{"formula": "Lu2Pt", "sg": "Pnma", "xc": "r²SCAN", "G-modulus [GPa]": 29, "Young's modulus (Y) [GPa]": 78}
{"formula": "Co3Ni5", "sg": "P2/m", "xc": "r²SCAN", "ρ [g/cm^3]": 9.23, "energy above the lowest-energy combination of other phases [meV per atom]": 17, "atomisation energy per atom [eV per atom]": 4.66, "density of states at the Fermi level [per eV per atom]": 0.88}